Computed values

At the DFT (PBEsol) level, InGaZnO4 in R3m (remark: doubtful) shows a hole mass (harmonic mean over directions) of 1.020 m_e. At the DFT (PBE) level, cubic perovskite SrZrO3 (remark: doubtful) shows a hole mass (harmonic mean over directions) of 1.276 m_e. According to DFT (r2SCAN), BaSr2Zr3O9 in P4/mmm (remark: doubtful) has a hole mass (harmonic mean over directions) of 1.498 m_e. At the DFT (LDA) level, cubic K3Sb (under 4 GPa pressure) shows a hole mass (harmonic mean over directions) of 0.771 m_e. According to DFT (r2SCAN), Ge2Sc2STe4 in Cm has a hole mass (harmonic mean over directions) of 0.261 m_e. According to r2SCAN+rVV10, tetragonal Pb2ZnF6 in I4/mmm has a hole mass (harmonic mean over directions) of 1.163 m_e. At the PBE+D3(BJ) level, In3GaS4 in P3m1 shows a hole mass (harmonic mean over directions) of 0.301 m_e. At the DFT (PBEsol) level, rhombohedral TiSi2N4 in R3m shows a hole mass (harmonic mean over directions) of 0.996 m_e.